Computed values

When an unsaturated bond on a Ga atom bonded to three N atoms, close to the interface of SiO₂ on the polar faces of GaN (0.7 Å into the GaN from interface 1, the Ga face, (0001), of GaN against SiO2, total charge 0, reaction: Ga-H + HF → Ga-F + H2) is calculated with RPBE (remark: one path at one site in one model; an end point may not be fully relaxed; not checked against measurements), the reaction energy from isolated reactants to isolated products is -0.49 eV.
We ran LC-ωPBE on a Si dangling bond (backed by three Si, a centre of the Pb family) near the interface of Si(110)/SiO₂ interface (0.7 Å into the Si from interface 2, total charge 0, reaction: Si• + HF → Si-F + H) (remark: one path at one site in one model; an end point may not be fully relaxed; not checked against measurements) and found that its reaction energy from isolated reactants to isolated products is 0.46 eV.
When a near-interface Ge dangling bond backed by three Ge, GeO₂ on Ge(001) (1.5 Å into the Ge from interface 2, total charge 0, reaction: Ge• + HCl → Ge-Cl + H) is calculated with r2SCAN+rVV10 (remark: one path at one site in one model; an end point may not be fully relaxed; not checked against measurements), the reaction energy from isolated reactants to isolated products is 1.56 eV.
When a near-interface Si dangling bond backed by three Si, HfSiO₄ on Si(001) (0.6 Å into the Si from interface 1, the upper (001) face of Si against HfSiO4, total charge 0, reaction: Si• + H2 → Si-H + H) is calculated with HISS (remark: one path at one site in one model; the same calculation in HSE06 missed its lab check), the reaction energy from isolated reactants to isolated products is 1.04 eV.